Computed values

a 3-atom Ru cluster on β-Si3N4(10-10) with 4.5 NH2 and 4.5 NH per nm², lowest flat-lying form by r²SCAN+rVV10 (remark: may include a change of the surface itself) → shortest intracluster Ru–Ru distance 2.31 Å, nearest-neighbor distance to a surface N atom 2.13 Å, qB(cluster) -0.07 e, cluster-projected net spin moment, Hirshfeld scheme 6.0 μB, adhesion energy of the cluster to the support, without cluster relaxation energy (positive = attractive) 2.84 eV
a-InGaZnO (In:Ga:Zn = 1:4:1), O atom (bonded to 1 In and 2 Ga; 2.42 Å from the defect) at interstitial H (charge +1; as a hydroxyl; nearest metals In at 2.5 Å, In at 2.7 Å, Ga at 3.0 Å, In at 3.2 Å and In at 3.3 Å) by r2SCAN (remark: such values missed their lab check; a learned potential made the glass) → ¹⁷O quadrupole coupling constant (C_Q) 4.36 MHz, asymmetry parameter of the nuclear quadrupole interaction 0.14
amorphous InGaZnO4 with a low mass density of 4.75 g cm⁻³, O atom (bonded to 2 Ga and 1 Zn at 1.85 to 2.00 Å), defect-free, quenched sample 6 by LAK on r²SCAN geometries (remark: such values missed their lab check; a learned potential made the glass) → ¹⁷O quadrupole coupling constant (C_Q) 4.45 MHz
the gas-phase dissociative electron attachment e⁻ + VO(OMe) → VO + OCH3⁻ by ωB97M-V//ωB97X-D3(BJ) (remark: not checked against measurements) → reaction threshold energy from thermochemistry at 0 K 2.55 eV
methylated a-SiO2 slab modeling SiOCH, bearing 2.8 Si-CH3 groups and 1.4 OH groups per nm², reaction Mo(cht)(CO)3 → Mo(cht)(CO)2* + CO (Mo(cht)(CO)3 = tricarbonyl(cycloheptatriene)molybdenum), 1.45 nm² cell by r²SCAN+rVV10 (remark: not checked against measurements; one patch of a glass that a learned potential made; the slab may have a lower form) → reaction energy from the separated reactants to the adsorbed products 0.80 eV, reaction energy from the separated reactants to the separated products 0.99 eV, product desorption energy 0.19 eV
initial complex of Ir(CH2CHCH2)(CO)3 with AlH3 on the gas-phase ligand-exchange pathway to IrH(CO)3 + AlH2(CH2CHCH2), singlet by ωB97X-D3(BJ) → Al–C separation for the bond created by the reaction 2.97 Å, Al-C Mayer bond order (bond formed by the reaction) 0.05
gas-phase reaction HfEt(NMe2)3 → HfEt(NMe2)2 + NMe2 by a collision-limit estimate on PBE0-D3(BJ) (remark: not checked against measurements) → log10 of an upper bound on the high-pressure rate constant in s⁻¹ at 200 °C -22.7, log10 of an upper bound on the high-pressure rate constant in s⁻¹ at 300 °C -15.2, log10 of an upper bound on the high-pressure rate constant in s⁻¹ at 400 °C -10.0
Rh_W point defect in suspended monolayer 2H-WSe2 by r²SCAN+rVV10 (remark: such values missed their lab check) → (0/−) CTL above the VBM 1.18 eV, (0/−) CTL below the CBM 0.52 eV, defect level ε(0/-1) with respect to the vacuum level -4.17 eV, (−/2−) CTL above the VBM 2.15 eV, (−/2−) CTL below the CBM -0.45 eV, defect level ε(-1/-2) with respect to the vacuum level -3.19 eV
gaseous SiH3(vinyl), name: vinylsilane by PBE0-D3(BJ)//ωB97X-D3(BJ) (remark: not checked against measurements) → first vertical ionization energy 10.15 eV, adiabatic ionization potential 9.63 eV
bare copper(111), tricarbonyl(trimethylenemethane)ruthenium adsorbed on a full inhibitor layer of butylphosphonic acid (bound by BuPO3H2 → PC4H10O3* + ½ H2; 5.4 per nm²), less one molecule per cell,, 1.48 nm² cell, gas at 10 Pa by transition-state theory on r²SCAN+rVV10 (remark: not checked against measurements; the reference layer relaxed to a lower form; with estimated vibrations) → log10(equilibrium coverage) of the molecularly adsorbed species at 250 °C, as a fraction of sites and with reactions neglected -10.0
free-standing α-Al2O3(11-20) thin film (corundum, R-3c, 6 cation layers), indexed on a 4.8 × 4.8 × 13.0 Å cell, with 2 NH3 taken up on each face per 36 Å² cell by r²SCAN on r²SCAN+rVV10 geometries (remark: not checked against measurements; sensitive to the arrangement of H) → magnitude of the vacuum-level offset between the two faces 0.00 eV
gaseous Ni(CO)3(py), py: pyridine by PBE0-D3(BJ) → dipole moment 6.11 D, energy of the highest occupied molecular orbital -6.46 eV, calculated HOMO–LUMO gap 4.73 eV, vibrational zero-point energy 302.1 kJ/mol, S° at T = 298 K 494 J/(mol K), ω of the strongest IR band (harmonic) 2094 cm^-1
additional potassium atom in the amorphous Ti37Al27C36 matrix, relaxed from the largest voids, mean over sites by PBEsol on r²SCAN geometries (remark: the same calculation in r2SCAN missed its lab check; a learned potential made the glass; the glass settled further at some sites; other atoms move most in some hops; some hops end in hardly any well; single hops understate the barrier to diffusion) → min Em (single hop) 1.45 eV, solution energy at the easiest hop's saddle against bulk K 4.20 eV
H2O2-mediated V–O bond scission in the V2O5 model cluster VO(OH)2-OVO(OH)2 in water without cleavage of the etchant's O–O bond, 3 further explicit waters, etchant at 1 mol/L, a path on which the metal first binds the new group by PBE0-D3(BJ)/SMD//B3LYP-D4 (remark: this method missed its lab check; includes the metal's uptake of water; the metal may hold too few waters; forms with a further bridge, which can be much lower, were left out) → free energy of the pre-reaction complex with respect to the isolated reactants at 25 °C 17.3 kJ/mol, activation free energy from the separated reactants to the first transition state (V–O bond formation) at 25 °C 40.1 kJ/mol, relative free energy ΔG of IM1 at 25 °C (bond still intact, new ligand other than water at the metal centre, separated reactants taken as zero) 36.3 kJ/mol, ΔG of the second intermediate vs. separated reactants (bond intact, new ligand other than H2O on the metal, 25 °C) 7.4 kJ/mol, free energy of the third transition state (V–O bond forming, hydrogen transfer) with respect to the isolated reactants at 25 °C 29.3 kJ/mol, G_rel of intermediate 3 (bond intact, new non-H2O ligand on metal, zero at separated reactants, 25 °C) -17.4 kJ/mol
gaseous MoO2Cl2(OH2), name: aquadichlorodioxomolybdenum by ωB97X-D3(BJ) → θ_min(O–Mo–O) 87 deg, maximum O-Mo-O angle 168 deg
hexagonal GaN, lead substituting for gallium, net spin 1 μB at charge 0 and 0 μB at charge -1 by DD-r²SCAN + one-dimensional multiphonon theory with HSE06 coupling (remark: such values missed their lab check badly, and real capture can be far faster) → σn(T = 300 K) for direct multiphonon capture of an electron at a defect of charge 0 7e-14 cm²
LaF3(s) (P-3c1), etch reaction LaF3(s) + 3 HCl(g) → LaCl3(g) + 3 HF(g) by rev-vdW-DF2//r²SCAN+rVV10 (remark: only r2SCAN+rVV10 has a lab check's verdict) → net reaction energy per atom removed 4.27 eV
gaseous SiFBr2, name: dibromofluorosilyl radical by ωB97X-D3(BJ) → Hirshfeld charge on Si 0.33 e, Hirshfeld charge on F -0.19 e, partial charge per Br atom (Hirshfeld) -0.07 e, Hirshfeld spin population ρ_spin(Si) 0.66, Hirshfeld spin population ρ_spin(F) 0.06, Hirshfeld ρs per Br atom 0.14
Ru(10-10) + 4.4 O/nm² (adsorbed on the bare surface), reaction O(g) → O(surface), 0.92 nm² cell by rev-vdW-DF2//r²SCAN+rVV10 (remark: r2SCAN+rVV10 missed its lab check; r2SCAN+rVV10's magnetism here may be an artefact) → mean reaction energy between zero coverage and this coverage -6.01 eV
Si2N2O (Cmc21, orthorhombic), silicon vacancy, charge +1, spin 1/2, about C1 symmetry, nucleus: N with 2 N at 1.29 to 1.31 Å, part of the defect, 2.8 Å from the atom with the most spin by PBEsol on HSE06 geometries (remark: the state is in doubt) → isotropic ¹⁴N hfcc 0.40 MHz, ¹⁴N anisotropic hyperfine constant b (A∥ = a + 2b) 0.20 MHz, e²Qq/h (¹⁴N) -5.99 MHz, ∫(ρ↑ − ρ↓) dV over the atom's Voronoi cell 0.002 electrons
La3GaBr3 (Pm-3m), r2SCAN structure by LAK (remark: without dispersion, so weakly bound layers or chains may lie too far apart) → ballistic-limit conductance per cross-sectional area, current crossing the (001) plane 0.161 ×10¹⁵ S/m², ballistic-limit conductance per cross-sectional area, current crossing the (110) plane 0.158 ×10¹⁵ S/m², ballistic-limit conductance per cross-sectional area, current crossing the (111) plane 0.159 ×10¹⁵ S/m²
gaseous Mo(C6H6)(CO)2⁺, doublet, cation of: (benzene)dicarbonylmolybdenum by B2GP-PLYP-D3(BJ)//ωB97X-D3(BJ) → ΔE_elec (quartet − doublet) 0.47 eV
a-InGaZnO (In:Ga:Zn = 2:1:1), Ga atom (neighbours O at 1.82, 1.83, 1.84 and 1.89 Å; nearest metal Zn at 3.01 Å), defect-free, quenched sample 3 by HSE06 ΔSCF on r²SCAN geometries (remark: not checked against measurements; a learned potential made the glass) → Ga 2p BE shift vs. mean Ga BE of the defect-free film -0.21 eV
aqueous oxidation of the Si-B bond of Si(OH)3-BH3⁻ (a cluster model of boron-doped silicon) by peracetic acid, 3 further explicit waters, etchant at 1 mol/L, one-step oxidation by LC-ωPBE-D3(BJ)/SMD//B3LYP-D4 (remark: this method missed its lab check; the change with temperature is unreliable) → log10 of the reaction rate per bond in 1/s from the Eyring equation at 80 °C with 1 M etchant -7.9
HfSiO4 (I41/amd), vacancy of O, in its lowest form at each charge by HSE06 (remark: the spin is unsure; not checked against measurements) → relaxation volume (charge state -2, electron reservoir at the VBM) 1.4 Å³, relaxation volume in charge state -2 with the Fermi level at the conduction band minimum -6.5 Å³, strain derivative of the defect formation energy, dE_f/dε, for biaxial tension in the (001) plane, q = -2, EF at the VBM 44 meV/%, strain derivative of the defect formation energy for uniaxial stress along [100] (tensile strain positive), charge state -2, EF at the VBM, minimum over defect orientations 11 meV/%, strain coefficient of the formation energy (tension positive) for uniaxial loading along [100] with free lateral relaxation, most positive over orientations, charge -2, Fermi level at EV 31 meV/%
L12 MgAg3 (Pm-3m, cubic) by TASK (remark: not checked against measurements) → total Fermi surface area, summed over both spins 35.2 Å⁻², ⟨vF⟩ 15.1 ×10⁵ m/s, DOS at EF 0.256 states/(eV atom)
a-InGaZnO (In:Ga:Zn = 5:1:3), In atom (neighbours O at 2.09, 2.13, 2.15, 2.24 and 2.25 Å; nearest metal Zn at 3.22 Å; 2.18 Å from the defect) at an O vacancy (charge +1; the missing O was bonded to 2 In and 2 Zn; nearest metals Zn at 1.7 Å, In at 2.1 Å, In at 2.2 Å, Zn at 2.9 Å and Zn at 3.4 Å) by r2SCAN (remark: a learned potential made the glass; the structure isn't a minimum in HSE06; it may ionize in a larger cell; this form is never the stable one in HSE06) → atomic s spin population ρs in the PAW sphere 0.007 electrons, p spin population ρp inside the atom's PAW sphere 0.009 electrons, on-site d spin population (PAW sphere) 0.008 electrons
(10-14) CoCl2 with one additional CoCl2 unit, reaction Co(CH3)2* → Co(CH3)2(g) at the added Co atom (originally bonded to 4 Cl), 1.49 nm² cell by r²SCAN+rVV10 (remark: not checked against measurements; another spin state is close in energy) → desorption energy of the volatile etch product 1.76 eV
Au (Fm-3m, cubic), unsupported Ø 0.87 nm nanowire with [100] axial orientation, made, 14 atoms per repeat by RPBE on rescaled r²SCAN geometries (remark: this method missed its lab check on elements' work functions; partly reconstructed from the ideal cut) → WF 5.10 eV
antipolar orthorhombic Pbca Hf0.5Zr0.5O2 with an aluminum cation fraction of 6.25% and a compensating oxygen-vacancy concentration of 1.56% of O sites, clamped to the polar phase's (001) plane at -3% biaxial strain, in its own lowest orientation, one quasi-random Hf15Zr15Al2O63 cell by r²SCAN+rVV10 → mean qB(Al) 2.59 e, mean qB(Hf) 2.72 e, mean qB(Zr) 2.68 e, mean qB(O) -1.37 e
the product complex of the gas-phase ligand exchange TiBr4 + Al(CH3)3 → Ti(CH3)Br3 + Al(CH3)2Br, singlet by ωB97X-D3(BJ) → entropy difference ΔS vs. free reactants (298 K, 1 bar) -159.1 J/(mol K), internuclear distance R(Br–Al) of the additional bond between the two reactant fragments 2.45 Å, Br-Al MBO (additional reactant–reactant bond) 0.58, q_Hirshfeld (first reactant fragment) 0.01 e
F-adsorbed NiAl(110) (θ = 13.0 F/nm², initially adsorbate-free surface), removal of one surface atom as NiF2(g), 0.92 nm² cell by RPBE//r²SCAN+rVV10 (remark: not checked against measurements; a rebuilt layer, which a real surface needn't reach; an upper bound) → energy of removal at the most favourable site found, using surface ligands where any are needed 5.70 eV